According to PBEsol on HSE06 geometries, Sc on Hf's site next to Y on Hf's site in monoclinic HfO2 (space group P21/c) (charge -1, spin 1/2, about C1 symmetry, nucleus: O with 3 Hf at 2.04 to 2.18 Å, 2.7 Å from the atom with the most spin) (remark: this charge is never the stable one; the sign means little, as η is near 1) has a quadrupolar coupling constant χ of oxygen-17 of -1.41 MHz.
At the r2SCAN on HSE06 geometries level, the H-La pair (H<sub>i</sub>–La<sub>Zr</sub>) in monoclinic zirconia (space group P2<sub>1</sub>/c, #14) (charge +1, spin 1/2, about C1 symmetry, nucleus: O with 1 O at 2.10 Å and 4 Zr at 2.22 to 2.45 Å, 2.1 Å from the atom with the most spin) (remark: a lower, rearranged state exists) shows a quadrupolar coupling constant χ of oxygen-17 of -6.59 MHz and a net unpaired spin inside the atomic Voronoi polyhedron of 0.427 electrons.
According to r2SCAN on HSE06 geometries, the Y-Ge pair (YAl–GeAl) in α-alumina (charge 0, spin 1/2, about C3 symmetry, nucleus: O with 3 Al at 1.84 to 1.96 Å and 1 Ge at 1.98 Å, 1.98 Å from the atom with the most spin, mean of 3 alike) (remark: this charge is never the stable one) has a quadrupolar coupling constant χ of oxygen-17 of 2.51 MHz and a net unpaired spin inside the atomic Voronoi polyhedron of 0.113 electrons.